1. N_O in amorphous In-Ga oxide (In:Ga = 1:2), mean over 5 sites with 3 Ga around the defect's anion, Fermi level at the conduction band minimum, against ½N2 and ½O2: HSE06 hybrid DFT (remark: a learned potential made the glass; not checked against measurements, and a related check on crystals missed; a single hole may be bound too weakly) defect formation energy, q = 0 4.57 eV
2. Ti(CH3CH(CH3)O) adsorbed on Si-terminated C54-TiSi2(111): rev-vdW-DF2 (remark: this method missed its lab check) formation energy relative to Ti(s), CH$_{4}$(g), H$_{2}$O(g) and H$_{2}$(g) -0.19 eV
3. O interstitial in amorphous In-Ga-Zn-O (In:Ga:Zn = 1:3:2), at a site where it rests at charge 0 as a peroxide ion, with O bonded to Zn at 1.98 Å, Zn at 2.07 Å, and O bonded to Ga at 1.85 Å, Ga at 2.13 Å, Fermi level at the conduction band minimum, against ½O2: DD-PBE0 (remark: a learned potential made the glass; not checked against measurements, and a related check on crystals missed; a single hole may be bound too weakly; one site in one model; includes a lasting rearrangement of the glass) defect formation energy, q = -1 -0.40 eV
4. CH$_{3}$C(O)CHC(CH$_{2}$)O adspecies on the Si-terminated (011) surface of PtSi (cell axes b < a < c): rev-vdW-DF2 (remark: this method missed its lab check) ΔE$_{f}$ (vs. CH$_{4}$(g), H$_{2}$O(g), H$_{2}$(g)) 3.40 eV
5. nitrogen substituting for oxygen in amorphous indium gallium zinc oxide (In:Ga:Zn = 1:4:1), O site with initial bond lengths O–Ga 1.85, 1.90, 2.13 Å and O–Zn 2.20 Å, Fermi level at the CBM, chemical potentials from ½N$_{2}$ and ½O$_{2}$: DD-PBE0 (remark: a learned potential made the glass; not checked against measurements, and a related check on crystals missed; one site in one model; includes a lasting rearrangement of the glass) defect formation energy, q = +1 5.85 eV
6. O interstitial defect in a low-density amorphous InGaZnO$_{4}$ network (5.53 g cm⁻³), at a site where it rests at charge 0 as a peroxide ion, with O bonded to Ga at 1.91 Å, Zn at 2.02 Å, and O bonded to Zn at 1.90 Å, In at 2.20 Å, Fermi level at the conduction band minimum, against ½O2: HSE06 (relaxed in HSE06) (remark: a learned potential made the glass; not checked against measurements, and a related check on crystals missed; one site in one model; includes a lasting rearrangement of the glass; a lower form of another sort isn't counted) defect formation energy, q = -1 0.26 eV
7. CN adsorbed on Ir(111): rev-vdW-DF2 (remark: this method missed its lab check) ΔE$_{f}$ (vs. CH$_{4}$(g), NH$_{3}$(g), H$_{2}$(g)) 2.40 eV
8. CHNH adsorbed on Ni-terminated δ-Ni2Si(100) (axes b < a < c): rev-vdW-DF2 (remark: this method missed its lab check) ΔE$_{f}$ (vs. CH$_{4}$(g), NH$_{3}$(g), H$_{2}$(g)) 1.20 eV
9. interstitial fluorine in amorphous indium gallium oxide (In:Ga = 1:1), fluoride site at q = -1, F–In bond lengths 2.17, 2.24 and 2.33 Å, E$_{F}$ at the CBM, referenced to ½F$_{2}$: HISS (remark: a learned potential made the glass; not checked against measurements; one site in one model) defect formation energy, q = -1 -3.40 eV
10. cyclo[C(C(CH)(CH$_{3}$))CHCHC(CH$_{3}$)(O)CHCH] adsorbate on the (10$\bar{1}$1) surface of ruthenium: r²SCAN+rVV10//rev-vdW-DF2 (remark: the same calculation in rev-vdW-DF2 missed its lab check) ΔE$_{f}$ (vs. CH$_{4}$(g), H$_{2}$O(g), H$_{2}$(g)) 7.84 eV
11. Ti(N(CH3)2)3Cp adsorbed on N/Ti-terminated TiN(100): optB88-vdW//rev-vdW-DF2 (remark: the same calculation in rev-vdW-DF2 missed its lab check) formation energy E$_{f}$ with respect to Ti(N(CH$_{3}$)$_{2}$)3Cp(g) -1.14 eV, formation energy relative to Ti(s), CH$_{4}$(g), NH$_{3}$(g) and H$_{2}$(g) 7.91 eV
12. Mo$_{2}$N(001) slab (β phase, Mo/N termination) with MoO$_{2}$NBr adsorbed: optB88-vdW//rev-vdW-DF2 (remark: the same calculation in rev-vdW-DF2 missed its lab check) formation energy w.r.t. Mo(s) + HBr(g) + NH$_{3}$(g) + H$_{2}$O(g) + H$_{2}$(g) -4.32 eV
13. F on O's site in amorphous In-Ga oxide (In:Ga = 3:1), at an O site originally bonded to Ga at 1.84 Å, Ga at 1.98 Å, In at 2.24 Å, In at 2.43 Å, Fermi level at the conduction band minimum, against ½F2 and ½O2: r2SCAN meta-GGA (remark: a learned potential made the glass; not checked against measurements; one site in one model; in a larger cell the conduction band may take its electrons) defect formation energy, q = -1 1.92 eV
14. NiCl adsorbate on NiSi$_{2}$(111), Si-terminated: RPBE//rev-vdW-DF2 (remark: the same calculation in rev-vdW-DF2 missed its lab check) E$_{form}$ (ref. Ni(s), HCl(g), H$_{2}$(g)) -1.15 eV
15. Al(acac)(CH$_{3}$)/Pt(111), acac: acetylacetonate: r²SCAN+rVV10//rev-vdW-DF2 (remark: the same calculation in rev-vdW-DF2 missed its lab check) formation energy relative to Al(s), CH$_{4}$(g), H$_{2}$O(g) and H$_{2}$(g) 1.81 eV
16. F_O in amorphous Ga-Zn oxide (Ga:Zn = 2:1), O site originally coordinated by two Ga (1.85, 1.92 Å) and two Zn (2.20, 2.24 Å), Fermi level at the CBM, relative to ½F$_{2}$ and ½O$_{2}$: HSE06 hybrid DFT (remark: a learned potential made the glass; not checked against measurements; one site in one model; may include the glass's own relaxation) defect formation energy, q = +1 -0.13 eV